Calculated properties

Crystal; Space group; Case; Method; Result
Zn6SSe5; Cm; -; rSCAN; hole mass (harmonic mean over directions) 0.297 m_e
Li2TaNbO6; C2; +1% biaxial strain in the (100) plane; LAK; hole mass (harmonic mean over directions) 1.492 m_e
cubic SrTiO3; Pm-3m; +2.4% uniaxial strain along [110], other dimensions held; PBE; "hole mass (harmonic mean over directions) 1.273 m_e; energy relative to the unstrained cell 6.414 meV/atom; uniaxial stress, positive in tension 7.117 GPa"
rhombohedral LuAl3O6 (lutetium aluminum oxide); No. 146; -; PBEsol; hole mass (harmonic mean over directions) 2.377 m_e